DFT results

- two-dimensional MoS₂ monolayer, recoil ejection of S from the surface, outermost S atom with 3 S-Mo bonds to the surface, 6.535 eV recoil along the outward surface normal, 1.40 nm² cell, 0 K, single trajectory: r2SCAN molecular dynamics vertical rise Δz of S at 8.77 fs 0.53 angstrom, vertical rise Δz of S at 19.62 fs 1.05 angstrom, vertical rise Δz of S at 35.22 fs 1.57 angstrom, vertical rise Δz of S at 55.25 fs 2.01 angstrom, vertical rise Δz of S at 84.97 fs 2.53 angstrom